DFT results

At the r²SCAN level, phosphorus-site tin (Sn$_\text{P}$) in KZnP (space group P6$_3$/mmc) (sublattice concentration 1/8) shows an a of 4.108 Å, a lattice constant c of 10.34 Å, a ⟨d⟩ from the doped site to its 3 NNs of 2.537 Å and a relative change in volume per atom of 4.288 %. According to HSE06+D3, Si$_2$SSe$_3$ (space group C2/m) has an a of 11.93 Å, a b-axis lattice constant of 5.770 Å, a lattice constant c of 11.95 Å, a mass density of 3.086 g/cm³, an avg. NN distance r$_{NN}$ of 2.226 Å and a conventional unit cell angle β of 121.8 deg. According to r²SCAN, gallium-site indium (In$_\text{Ga}$) (5-fold site) in LaGa$_6$ (space group P4/nbm) (sublattice concentration 1/24) has an a of 6.108 Å, a lattice constant c of 7.716 Å, a ⟨d⟩ from the doped site to its 5 NNs of 2.743 Å and a relative change in volume per atom of 1.084 %. According to r²SCAN, SrNiGe$_2$ (space group R-3m) has an a of 4.030 Å, a lattice constant c of 17.24 Å, a mass density of 5.989 g/cm³, an avg. NN distance r$_{NN}$ of 2.621 Å and a shortest interatomic distance of 2.443 Å. According to r2SCAN+D3(BJ), ZrTiSe$_2$S$_2$ (space group P2/m) has an a of 5.958 Å, a b-axis lattice constant of 3.611 Å, a lattice constant c of 6.247 Å, a mass density of 4.464 g/cm³, an avg. NN distance r$_{NN}$ of 2.503 Å and an average distance between Se and its 3 nearest neighbours of 2.600 Å. At the r²SCAN level, NaBa$_3$SbO$_6$ (space group R-3c) shows an a of 10.28 Å and a lattice constant c of 11.96 Å. At the r²SCAN level, iron-site cobalt (Co$_\text{Fe}$) (site 1 of 2) in dhcp iron(I) hydride (space group P6$_3$/mmc) (with 6.25% cobalt) shows an a of 2.636 Å, a lattice constant c of 9.000 Å, a ⟨d⟩ from the doped site to its 6 NNs of 1.741 Å and a relative change in volume per atom of -0.846 %. According to r²SCAN, Hf$_3$ZrN$_2$ (space group P-3m1) has an a of 6.477 Å and a lattice constant c of 5.191 Å. At the r²SCAN level, nickel-site molybdenum (Mo$_\text{Ni}$) in Cu3Au-type MnNi$_3$ (sublattice concentration 1/24) (remark: doubtful) shows an a of 3.565 Å, a ⟨d⟩ from the doped site to its 12 NNs of 2.559 Å and a relative change in volume per atom of 1.415 %. According to r2SCAN+rVV10, TaS2 (space group R-3m) has an a of 3.366 Å and a lattice constant c of 36.09 Å. Measurements on it find a = 3.335, c = 35.85 Å (6R). According to r²SCAN, Cd$_5$Se$_3$Te$_2$ (space group I-4m2) has an a of 4.467 Å and a lattice constant c of 31.38 Å. According to r²SCAN, gallium-site zinc (Zn$_\text{Ga}$) in Y$_3$GaS$_6$ (space group Cmc2$_1$) (sublattice concentration 1/4) has an a of 10.66 Å, a b-axis lattice constant of 13.32 Å, a lattice constant c of 6.442 Å, a ⟨d⟩ from the doped site to its 4 NNs of 2.336 Å and a relative change in volume per atom of -0.258 %. According to r²SCAN, ScSbO4 (space group I41md) has an a of 6.680 Å and a lattice constant c of 6.397 Å. At the r²SCAN level, La$_3$YSb$_4$ (space group Cmmm) shows an a of 9.157 Å, a b-axis lattice constant of 12.95 Å and a lattice constant c of 4.584 Å. According to r²SCAN, Tl2Pd3Se4 (space group Fmmm) has an a of 6.258 Å, a b-axis lattice constant of 11.34 Å and a lattice constant c of 12.52 Å. At the r²SCAN level, TiNi$_8$ (space group I4/mmm) shows an a of 7.475 Å, a lattice constant c of 3.514 Å, a mass density of 8.752 g/cm³, an avg. NN distance r$_{NN}$ of 2.465 Å and a shortest interatomic distance of 2.460 Å. According to r²SCAN, titanium-site tin (Sn$_\text{Ti}$) in Rb$_2$TiF$_5$ (space group P4/mmm) (sublattice concentration 1/4) has an a of 6.324 Å, a lattice constant c of 4.116 Å, a ⟨d⟩ from the doped site to its 6 NNs of 2.321 Å and a relative change in volume per atom of 5.953 %. According to PBEsol, AgAuAl$_2$STe$_3$ (space group P1) has an a of 6.058 Å, a b-axis lattice constant of 6.101 Å, a lattice constant c of 7.209 Å, a mass density of 5.929 g/cm³, an avg. NN distance r$_{NN}$ of 2.469 Å and an average distance between Ag and its 4 nearest neighbours of 2.685 Å. At the r²SCAN level, niobium-site molybdenum (Mo$_\text{Nb}$) in Nb$_3$Rh (space group Pm-3n) (sublattice concentration 1/24) shows an a of 5.140 Å, a ⟨d⟩ from the doped site to its 14 NNs of 2.973 Å and a relative change in volume per atom of -0.497 %. At the r²SCAN level, Hf$_2$CSe (space group R3m) shows an a of 3.415 Å, a lattice constant c of 18.80 Å, a mass density of 11.76 g/cm³, an avg. NN distance r$_{NN}$ of 2.409 Å and a shortest interatomic distance of 2.264 Å. According to PBEsol, zirconium titanate (space group P-42$_1$m) has an a of 4.715 Å, a lattice constant c of 6.191 Å, a mass density of 4.902 g/cm³, an avg. NN distance r$_{NN}$ of 1.967 Å and a shortest interatomic distance of 1.936 Å. As measured, ZrTiO4 (orthorhombic, Pbcn) has a density of 5.15 g/cm³ (theoretical density from unit cell). According to r²SCAN, germanium-site antimony (Sb$_\text{Ge}$) in D03 Fe$_3$Ge (sublattice concentration 1/8) has an a of 5.787 Å, a ⟨d⟩ from the doped site to its 8 NNs of 2.578 Å and a relative change in volume per atom of 1.815 %. At the r²SCAN level, Mg3Au2In (space group Pmc21) shows an a of 4.409 Å, a b-axis lattice constant of 8.557 Å and a lattice constant c of 6.234 Å. According to r2SCAN+D3(BJ), tellurium-site bismuth (Bi$_\text{Te}$) in WMoSe$_3$Te (space group P-3m1) (sublattice concentration 1/8) has an a of 3.356 Å, a lattice constant c of 26.70 Å, a ⟨d⟩ from the doped site to its 3 NNs of 2.858 Å and a relative change in volume per atom of 0.111 %. At the HSE06 level, Ga$_6$P$_2$As$_3$Sb (space group Cm) shows an a of 6.931 Å, a b-axis lattice constant of 12.00 Å, a lattice constant c of 6.599 Å, a mass density of 5.002 g/cm³, an avg. NN distance r$_{NN}$ of 2.422 Å and a conventional unit cell angle β of 90.00 deg. At the r²SCAN level, selenium-site antimony (Sb$_\text{Se}$) (14-fold site) in La$_4$N$_2$Se$_3$ (space group C2/c) (sublattice concentration 1/12) shows an a of 13.60 Å, a b-axis lattice constant of 10.39 Å, a lattice constant c of 6.603 Å, a ⟨d⟩ from the doped site to its 14 NNs of 3.536 Å and a relative change in volume per atom of 1.329 %. At the HSE06 level, Ga$_2$Al$_3$N$_5$ (space group I-4m2) shows an a of 3.127 Å and a lattice constant c of 22.05 Å. At the HSE06 level, chalcopyrite ZnSiAs2 (space group I-42d) shows an a of 5.631 Å and a lattice constant c of 10.93 Å. Experimentally, it has a = 5.606, c = 10.886 Å (chalcopyrite, 298 K). At the r²SCAN level, copper-site cadmium (Cd$_\text{Cu}$) in CaScCuSe$_3$ (space group Cmcm) (sublattice concentration 1/6) shows an a of 3.913 Å, a b-axis lattice constant of 13.15 Å, a lattice constant c of 10.26 Å, a ⟨d⟩ from the doped site to its 4 NNs of 2.561 Å and a relative change in volume per atom of 2.057 %. At the PBEsol level, MgGd3AlS7 (space group P63) shows an a of 9.645 Å and a lattice constant c of 6.082 Å. According to r²SCAN, ScHfSb (space group P4/nmm) has an a of 4.195 Å and a lattice constant c of 7.779 Å. At the r²SCAN level, Ag$_3$Al$_4$ (space group R3) shows an a of 7.484 Å and a lattice constant c of 7.122 Å.